{"compound": "gaseous tBuCOOH⁺", "system": "doublet, cation of: pivalic acid", "method": "ωB97X-D3(BJ)", "shortest C-H bond length [Å]": 1.098, "longest C-H bond length [Å]": 1.105, "shortest C-C bond length [Å]": 1.519, "longest C-C bond length [Å]": 1.661, "shortest C-O bond length [Å]": 1.198, "longest C-O bond length [Å]": 1.295}
{"compound": "gaseous AcOnBu", "system": "name: butyl acetate", "method": "ωB97X-D3(BJ)", "shortest C-H bond length [Å]": 1.096, "longest C-H bond length [Å]": 1.105, "shortest C-C bond length [Å]": 1.509, "longest C-C bond length [Å]": 1.527, "shortest C-O bond length [Å]": 1.207, "longest C-O bond length [Å]": 1.441}
{"compound": "gaseous mmp", "system": "name: 1-methoxy-2-methyl-2-propoxyl radical", "method": "ωB97X-D3(BJ)", "shortest C-H bond length [Å]": 1.099, "longest C-H bond length [Å]": 1.107, "shortest C-O bond length [Å]": 1.380, "longest C-O bond length [Å]": 1.413, "shortest C-C bond length [Å]": 1.530, "longest C-C bond length [Å]": 1.563}
{"compound": "gaseous tmeda⁺", "system": "doublet, cation of: tetramethylethylenediamine", "method": "ωB97X-D3(BJ)", "shortest C-H bond length [Å]": 1.098, "longest C-H bond length [Å]": 1.107, "shortest C-N bond length [Å]": 1.386, "longest C-N bond length [Å]": 1.452, "C-C bond length [Å]": 1.678}
{"compound": "gaseous allyl⁻", "system": "singlet, anion of: allyl radical", "method": "ωB97X-D3(BJ)", "shortest C-H bond length [Å]": 1.086, "longest C-H bond length [Å]": 1.097, "C-C bond length [Å]": 1.390}
{"compound": "gaseous c-C4H8⁺", "system": "doublet, cation of: cyclobutane", "method": "ωB97X-D3(BJ)", "shortest C-H bond length [Å]": 1.084, "longest C-H bond length [Å]": 1.091, "shortest C-C bond length [Å]": 1.559, "longest C-C bond length [Å]": 1.569}
{"compound": "gaseous iPrOH", "system": "name: isopropanol", "method": "ωB97X-D3(BJ)", "shortest C-H bond length [Å]": 1.092, "longest C-H bond length [Å]": 1.100, "shortest C-C bond length [Å]": 1.518, "longest C-C bond length [Å]": 1.523, "C-O bond length [Å]": 1.428, "O-H bond length [Å]": 0.961}
{"compound": "gaseous acnac⁻", "system": "singlet, anion of: the neutral radical of the 4-methylamino-3-penten-2-onato ligand", "method": "ωB97X-D3(BJ)", "shortest C-H bond length [Å]": 1.091, "longest C-H bond length [Å]": 1.111, "shortest C-N bond length [Å]": 1.305, "longest C-N bond length [Å]": 1.446, "shortest C-C bond length [Å]": 1.417, "longest C-C bond length [Å]": 1.539}
{"compound": "gaseous PGMEA", "system": "name: 1-methoxy-2-propyl acetate", "method": "ωB97X-D3(BJ)", "shortest C-H bond length [Å]": 1.096, "longest C-H bond length [Å]": 1.109, "shortest C-O bond length [Å]": 1.207, "longest C-O bond length [Å]": 1.446, "shortest C-C bond length [Å]": 1.508, "longest C-C bond length [Å]": 1.525}
{"compound": "gaseous NC4H8", "system": "name: the neutral radical of the pyrrolidino ligand", "method": "ωB97X-D3(BJ)", "shortest C-H bond length [Å]": 1.101, "longest C-H bond length [Å]": 1.110, "shortest C-C bond length [Å]": 1.531, "longest C-C bond length [Å]": 1.536, "C-N bond length [Å]": 1.452}
{"compound": "gaseous CH2NHMe", "system": "name: methylaminomethyl radical", "method": "ωB97X-D3(BJ)", "shortest C-H bond length [Å]": 1.083, "longest C-H bond length [Å]": 1.098, "shortest C-N bond length [Å]": 1.383, "longest C-N bond length [Å]": 1.450, "N-H bond length [Å]": 1.008}
{"compound": "gaseous C5Me5⁺", "system": "triplet, cation of: pentamethylcyclopentadienyl radical", "method": "ωB97X-D3(BJ)", "shortest C-H bond length [Å]": 1.097, "longest C-H bond length [Å]": 1.105, "shortest C-C bond length [Å]": 1.432, "longest C-C bond length [Å]": 1.486}
{"compound": "gaseous dioxane", "system": "name: 1,4-dioxane", "method": "ωB97X-D3(BJ)", "shortest C-H bond length [Å]": 1.101, "longest C-H bond length [Å]": 1.108, "C-C bond length [Å]": 1.521, "C-O bond length [Å]": 1.420}
{"compound": "gaseous NEt3", "system": "name: triethylamine", "method": "ωB97X-D3(BJ)", "shortest C-H bond length [Å]": 1.101, "longest C-H bond length [Å]": 1.113, "C-C bond length [Å]": 1.524, "C-N bond length [Å]": 1.460}
{"compound": "gaseous HiPr-amd⁺", "system": "doublet, cation of: N,N'-diisopropylacetamidine", "method": "ωB97X-D3(BJ)", "shortest C-H bond length [Å]": 1.098, "longest C-H bond length [Å]": 1.104, "shortest C-C bond length [Å]": 1.502, "longest C-C bond length [Å]": 1.538, "shortest C-N bond length [Å]": 1.306, "longest C-N bond length [Å]": 1.481}
{"compound": "gaseous Hdmpd⁺", "system": "doublet, cation of: 2,4-dimethyl-1,3-pentadiene", "method": "ωB97X-D3(BJ)", "shortest C-H bond length [Å]": 1.094, "longest C-H bond length [Å]": 1.105, "shortest C-C bond length [Å]": 1.394, "longest C-C bond length [Å]": 1.503}
{"compound": "gaseous AcOH", "system": "name: acetic acid", "method": "ωB97X-D3(BJ)", "shortest C-H bond length [Å]": 1.087, "longest C-H bond length [Å]": 1.092, "C-C distance [Å]": 1.503, "shortest C-O bond length [Å]": 1.202, "longest C-O bond length [Å]": 1.353, "O-H bond length [Å]": 0.968}
{"compound": "gaseous THF", "system": "name: tetrahydrofuran", "method": "ωB97X-D3(BJ)", "shortest C-H bond length [Å]": 1.100, "longest C-H bond length [Å]": 1.107, "C-C bond length [Å]": 1.531, "C-O bond length [Å]": 1.429}
{"compound": "gaseous PhNMe2⁺", "system": "doublet, cation of: N,N-dimethylaniline", "method": "ωB97X-D3(BJ)", "shortest C-H bond length [Å]": 1.090, "longest C-H bond length [Å]": 1.100, "shortest N-C bond length [Å]": 1.346, "longest N-C bond length [Å]": 1.468, "shortest C-C bond length [Å]": 1.378, "longest C-C bond length [Å]": 1.436}
{"compound": "gaseous NEtMe", "system": "name: ethylmethylaminyl radical", "method": "ωB97X-D3(BJ)", "shortest C-H bond length [Å]": 1.091, "longest C-H bond length [Å]": 1.103, "C-C bond length [Å]": 1.521, "C-N bond length [Å]": 1.438}
{"compound": "gaseous nOctSH⁺", "system": "doublet, cation of: 1-octanethiol", "method": "ωB97X-D3(BJ)", "shortest C-H bond length [Å]": 1.100, "longest C-H bond length [Å]": 1.189, "shortest C-C bond length [Å]": 1.514, "longest C-C bond length [Å]": 1.533, "C-S bond length [Å]": 1.800, "S-H bond length [Å]": 1.350}
{"compound": "gaseous CH2NHMe⁻", "system": "singlet, anion of: methylaminomethyl radical", "method": "ωB97X-D3(BJ)", "remark": "more diffuse functions might bind the anion more; the ion is at best metastable", "shortest C-H bond length [Å]": 1.098, "longest C-H bond length [Å]": 1.110, "shortest C-N bond length [Å]": 1.446, "longest C-N bond length [Å]": 1.511, "N-H bond length [Å]": 1.013}
{"compound": "gaseous tmeda", "system": "name: tetramethylethylenediamine", "method": "ωB97X-D3(BJ)", "shortest C-H bond length [Å]": 1.101, "longest C-H bond length [Å]": 1.115, "C-N bond length [Å]": 1.452, "C-C bond length [Å]": 1.528}
{"compound": "gaseous α-terpinene", "system": "name: 1-isopropyl-4-methyl-1,3-cyclohexadiene", "method": "ωB97X-D3(BJ)", "shortest C-H bond length [Å]": 1.093, "longest C-H bond length [Å]": 1.108, "shortest C-C bond length [Å]": 1.344, "longest C-C bond length [Å]": 1.538}
{"compound": "gaseous Me2O", "system": "name: dimethyl ether", "method": "ωB97X-D3(BJ)", "shortest C-H bond length [Å]": 1.091, "longest C-H bond length [Å]": 1.099, "C-O bond length [Å]": 1.408}
{"compound": "gaseous NEt", "system": "name: ethylnitrene", "method": "ωB97X-D3(BJ)", "shortest C-H bond length [Å]": 1.091, "longest C-H bond length [Å]": 1.102, "C-C distance [Å]": 1.536, "C-N bond length [Å]": 1.414}
{"compound": "gaseous tBuOH⁺", "system": "doublet, cation of: tert-butanol", "method": "ωB97X-D3(BJ)", "shortest C-H bond length [Å]": 1.095, "longest C-H bond length [Å]": 1.104, "shortest C-C bond length [Å]": 1.513, "longest C-C bond length [Å]": 1.803, "C-O bond length [Å]": 1.344, "O-H bond length [Å]": 0.977}
{"compound": "gaseous C2H5Cl⁺", "system": "doublet, cation of: chloroethane", "method": "ωB97X-D3(BJ)", "shortest C-H bond length [Å]": 1.087, "longest C-H bond length [Å]": 1.098, "C-C distance [Å]": 1.614, "C-Cl bond length [Å]": 1.718}
{"compound": "gaseous NEtMe2", "system": "name: ethyldimethylamine", "method": "ωB97X-D3(BJ)", "shortest C-H bond length [Å]": 1.099, "longest C-H bond length [Å]": 1.115, "C-C bond length [Å]": 1.524, "shortest C-N bond length [Å]": 1.453, "longest C-N bond length [Å]": 1.460}
{"compound": "gaseous CH2NMe2⁻", "system": "singlet, anion of: dimethylaminomethyl radical", "method": "ωB97X-D3(BJ)", "remark": "the ion is at best metastable", "shortest C-H bond length [Å]": 1.095, "longest C-H bond length [Å]": 1.112, "shortest C-N bond length [Å]": 1.441, "longest C-N bond length [Å]": 1.495}
{"compound": "gaseous PhEt⁺", "system": "doublet, cation of: ethylbenzene", "method": "ωB97X-D3(BJ)", "shortest C-H bond length [Å]": 1.091, "longest C-H bond length [Å]": 1.111, "shortest C-C bond length [Å]": 1.370, "longest C-C bond length [Å]": 1.523}
{"compound": "gaseous iPrCpH⁺", "system": "doublet, cation of: 1-isopropylcyclopentadiene", "method": "ωB97X-D3(BJ)", "shortest C-H bond length [Å]": 1.092, "longest C-H bond length [Å]": 1.106, "shortest C-C bond length [Å]": 1.395, "longest C-C bond length [Å]": 1.555}